Computed values

With PBEsol ΔSCF on r2SCAN+rVV10 geometries, we obtain for a surface W atom (bonded to H and 10 W, and to O of the adsorbate; 0.1 Å above the adsorbate-free surface's top heavy atom) beside the adsorbed product of the step OH* → O* + H* (earlier: OH is adsorbed alone) on bare W(110) surface (surface concentration Γ = 0.88 nm⁻²) (remark: its lab check passed, but had no case like this; the product may have lower forms) a W 4f7/2 core-level binding energy (CLBE, Fermi-level reference, aligned to one measured peak) of 31.52 eV and a tungsten 4f7/2 core-electron binding energy shift (ΔCEBE) from the same level in the substrate of 0.13 eV. With r2SCAN ΔSCF on r2SCAN+rVV10 geometries, we obtain for a W atom (bonded to 5 Cl, and to O of the surface) of intact adsorbed WCl5 on α-cristobalite SiO₂(101) with 4.9 Q³ silanols/nm² (surface concentration Γ = 0.61 nm⁻²) (remark: its lab check passed, but had no case like this; its calibration, in a metal, may not carry over; about the mean of a spin-split line; less sure for a transition metal in a compound) an E_B(W 4f7/2) (adsorbate-free surface E_vac = 0, calibrated to one experimental line) of 41.03 eV.